Computed values

With r2SCAN+rVV10, we obtain for an unsupported (211) nanosheet comprising 5 cationic layers of antipolar Pbca-Hf0.5Zr0.5O2 (indexed with a = 10.0 Å, b = 5.2 Å, c = 5.1 Å, alternating Hf/Zr layers, coverage of 8 H2O per 90 Å² surface cell on each side) (remark: not checked against measurements; some molecules are loosely bound and turn easily; sensitive to the arrangement of H) a mean bond length of OH with 2 nearest-neighbour cations at the face of lower vacuum energy of 2.16 angstrom, a mean q_Bader of OH bound to 2 cations (face with lower E_vac) of -0.70 e, a mean Bader charge of H2O bound to no cations (at the face with the lower vacuum level) of 0.00 e, an average bond length d of H2O with 1 cation neighbor on the lower-vacuum-level side of 2.33 angstrom and a mean QTAIM charge of H2O bonded to 1 cation at the surface with the lower vacuum energy level of 0.01 e.